First-principles data

[PBE+U] Fe1 Li3 O3 in Pnma, no. 62: total magnetic moment per atom = 0.00 μB/atom
[PBE+U] Hg1 Li2 O8 V3 in P-1, no. 2: total magnetic moment per atom = 0.21 μB/atom
[LDA] B2 Co1 Fe2 Ni1 in Fmm2, no. 42, +2.25% biaxial strain in the (001) plane, other dimensions held (remark: doubtful): total magnetic moment per atom = 0.71 μB/atom
[vdW-DF-cx] Fe1 Mo2 in P-3m1, no. 164, P-3m1 order with 42% unlike pairs: total magnetic moment per atom = 0.71 μB/atom
[PBE] ZrFe4Sb2 in P42/mnm: total magnetic moment per atom = 1.15 μB/atom
[PBE] TiGaO3 in R3c: total magnetic moment per atom = 0.20 μB/atom
[PBEsol] Li3Cu4NbO8 in C2/m, +1.2% uniaxial strain along [001]: total magnetic moment per atom = 0.12 μB/atom
[LAK] Al1 Co2 Ti1 in P4/mmm, no. 123 (remark: doubtful): total magnetic moment per atom = 0.29 μB/atom; vs measured: Al1 Co2 Ti1 (Heusler): saturation moment per atom = 0.185 μB
[PBEsol] Co3 Fe2 Pt3 in P4mm, no. 99, on the lattice of Fe2Co3Ni3: total magnetic moment per atom = 1.18 μB/atom
[HSE06] LaYV2O6 in P-3m1, spins alternating (0001) planes: total magnetic moment per atom = 0.00 μB/atom
[LDA] Mn1 Sb2 Se4 in C2/m, no. 12, spins alternating (001) planes: total magnetic moment per atom = 0.00 μB/atom
[PBE+U] F2 Li1 O1 V1 in C2/c, no. 15: total magnetic moment per atom = 0.00 μB/atom
[LDA] Fe5Ni3 in C222, -1% biaxial strain in the (001) plane: total magnetic moment per atom = 1.84 μB/atom; vs measured: unstrained Fe0.625Ni0.375 (alloy): saturation moment per atom = 1.914 μB (2 K, mean moment, mainly fcc)
[PBEsol0] hexagonal perovskite rubidium nickel chloride: total magnetic moment per atom = 0.40 μB/atom
[revPBE] Ag1 Ca2 Co1 in P4/mmm, no. 123, -1% biaxial strain in the (001) plane: total magnetic moment per atom = 0.21 μB/atom
[PBE+D3(BJ)] S1 Se1 V1 in P3m1, no. 156, -2% biaxial strain in the (0001) plane: total magnetic moment per atom = 0.25 μB/atom